Computed values

At the PET-OMat-S (machine-learned potential) level, a Mg dopant on a Zn site (Mg_Zn) in ZnPdLa₂ (P2₁/m, no. 11) (1 in every 8 substituted) shows a substitution energy of 0.76 eV.
According to PET-OMat-S (machine-learned potential), a Ge dopant on a Cu site (Ge_Cu) in 2H delafossite AlCuO₂ (1 in every 8 substituted) has a substitution energy of 0.89 eV.
At the PBEsol+D3(BJ) level, a Sb dopant on a Cd site (Sb_Cd) in zinc-blende CdS (1 in every 16 substituted) (remark: doubtful: it includes the strain energy of another functional's geometry) shows a substitution energy of 2.80 eV.
According to r²SCAN, Sb substituting for Si in GdMnSi (P4/nmm) (1 in 8) has a substitution energy of -0.96 eV.
According to PET-MAD-S 1.6+D3(BJ) (machine-learned potential), a Ge dopant on a C site (Ge_C) in Y₂CI₂ (R3̄m, no. 166) (1 in every 7 substituted) has a substitution energy of -0.62 eV.
According to GGA-PBEsol, Pt substituting for Ti in MoSi2-type Ti2Pd (I4/mmm) (1 in 18) has a substitution energy of -0.36 eV.
According to GGA-PBEsol, a Ca dopant on a Mg site (Ca_Mg) (next to 2 Ir, 5 La, 4 Mg and 1 Rh) in RhIrLa₂Mg₄ (Amm2, no. 38) (1 in every 12 substituted) has a substitution energy of 0.47 eV.
According to r²SCAN+D3(BJ), a Si dopant on a S site (Si_S) in beta-GaS (1 in every 16 substituted) has a substitution energy of 3.85 eV.
At the LDA level, a Co dopant on a Cu site (Co_Cu) in Ga₅Cu (I4/mcm, no. 140) (1 in every 4 substituted) (remark: doubtful: it includes the strain energy of another functional's geometry) shows a substitution energy of -1.30 eV.
According to r²SCAN, a Mo dopant on a Sc site (Mo_Sc) in hexagonal delafossite CuScO₂ (1 in every 8 substituted) has a substitution energy of 5.49 eV.
At the GAM level, a vanadium dopant on a Mo site (next to 2 S, 3 Se and 1 Te) in Mo₄S₂Se₅Te (Pm, no. 6) (1 in every 16 substituted) (remark: doubtful: it includes the strain energy of another functional's geometry) shows a substitution energy of 0.27 eV.
At the rMS-RPBEl level, a Cd dopant on a Mg site (Cd_Mg) in La₂MgN₂ (I4/mmm, no. 139) (1 in every 5 substituted) (remark: doubtful: it includes the strain energy of another functional's geometry) shows a substitution energy of 0.27 eV.